{"formula": "NF3 adsorbed on Ir(111), with a quarter layer of O in fcc hollows (2×2)", "case": "coverage 0.98 per nm², intact", "xc": "rev-vdW-DF2", "remark": "at best metastable, as a reacted form is lower in r2SCAN+rVV10", "shortest bond from adsorbate N to surface Ir [Å]": 2.02}